Computed values

According to r2SCAN meta-GGA, HfO2 (hafnium(IV) oxide) (space group P6_3/mmc) has a density of 4.36 g cm⁻³, an energy above the lowest-energy combination of other phases of 257 meV atom⁻¹ and a cohesive energy of 7.56 eV/atom. Experimentally, HfO2 (phase not stated) has a density of 10.108 g/cm³ (X-ray diffraction) and a cohesive energy of 7.815 eV per atom (heats of formation).
At the r2SCAN+rVV10 level, CsTaB2O6 (space group Amm2) shows a density of 4.94 g cm⁻³ and a cohesive energy of 6.70 eV/atom.
At the r2SCAN meta-GGA level, Fe3GaAs (space group P-6m2) shows a density of 7.42 g cm⁻³, an energy above the lowest-energy combination of other phases of 119 meV atom⁻¹, a cohesive energy of 4.01 eV/atom and a density of states at the Fermi energy of 0.50 per eV per atom.
At the r2SCAN meta-GGA level, Ni4Be3P (space group Im-3m) shows a density of 6.62 g cm⁻³, an energy above the lowest-energy combination of other phases of 41 meV atom⁻¹, a cohesive energy of 4.60 eV/atom and a density of states at the Fermi energy of 0.46 per eV per atom.
According to rev-vdW-DF2, PdGeI4 (space group I4/mcm) has a density of 5.82 g cm⁻³ and an energy above the lowest-energy combination of other phases of 166 meV atom⁻¹.
At the r2SCAN meta-GGA level, Li5CrS3 (space group P4/nmm) shows a density of 2.18 g cm⁻³, an energy above the lowest-energy combination of other phases of 81 meV atom⁻¹ and a cohesive energy of 3.53 eV/atom.
According to DFT (PBE), W2FeCoP2 (space group Pmc2_1) has a density of 12.36 g cm⁻³, an energy above the lowest-energy combination of other phases of 0 meV atom⁻¹, a cohesive energy of 6.07 eV/atom and a density of states at the Fermi energy of 0.85 per eV per atom.
At the r2SCAN meta-GGA level, BaN2 (barium diazenide) (space group I4/mmm) shows a density of 4.90 g cm⁻³, a cohesive energy of 4.55 eV/atom and a density of states at the Fermi energy of 0.086 per eV per atom.
At the r2SCAN meta-GGA level, ScAgSi (space group P-62m) shows a density of 5.68 g cm⁻³, an energy above the lowest-energy combination of other phases of 14 meV atom⁻¹, a cohesive energy of 4.42 eV/atom and a density of states at the Fermi energy of 0.18 per eV per atom.
According to r2SCAN meta-GGA, Pm2O3 (promethia) (space group R-3c) has a density of 6.93 g cm⁻³ and an energy above the lowest-energy combination of other phases of 49 meV atom⁻¹. Measurements on Pm2O3 (phase not stated) find a density of 7.6 g/cm³.
At the r2SCAN meta-GGA level, Li4NdPt4 (space group I4/m) shows a density of 11.28 g cm⁻³ and a density of states at the Fermi energy of 0.234 per eV per atom.
According to r2SCAN meta-GGA, RbPoF5 (space group I4mm) has a density of 2.85 g cm⁻³ and a cohesive energy of 3.52 eV/atom.
According to r2SCAN meta-GGA, SrFe4B4 (space group P42/n) has a density of 5.92 g cm⁻³, an energy above the lowest-energy combination of other phases of 155 meV atom⁻¹, a cohesive energy of 5.17 eV/atom and a density of states at the Fermi energy of 0.35 per eV per atom.
According to r2SCAN+U, Mg3VO4 (space group Cmmm) has a density of 4.10 g cm⁻³ and an energy above the lowest-energy combination of other phases of 5 meV atom⁻¹.
At the r2SCAN meta-GGA level, Th2Fe2Co15 (space group R-3m) shows a density of 9.81 g cm⁻³, an energy above the lowest-energy combination of other phases of 24 meV atom⁻¹, a cohesive energy of 4.92 eV/atom and a density of states at the Fermi energy of 0.81 per eV per atom.
According to DFT (PBE), ZrP2S6 (space group P4_2/m) has a density of 2.52 g cm⁻³, an energy above the lowest-energy combination of other phases of 8 meV atom⁻¹ and a cohesive energy of 4.18 eV/atom.